First-principles data

wurtzite zinc oxide, complex of a substitutional sulfur impurity at the oxygen site and a substitutional sulfur impurity at the oxygen site, charge +2, atom: S with 1 S at 2.16 Å and 4 Zn at 2.33 to 2.74 Å, part of the defect; DFT-r2SCAN; ground-state q_Bader(S) -0.55 e
regular Si atom (as a self-trapping site) near the interface of monoclinic HfO2(001) on amorphous SiO2, 0.6 Å from interface 1 in a-SiO₂, coordinated by 4 O; TASK (remark: one site in one model; a metastable level in HSE06; includes a wider rearrangement of the stack; the carrier is trapped on other atoms nearby; the same calculation in HSE06 missed its lab check); E(-1/-2) − E_v, m-HfO₂ 4.58 eV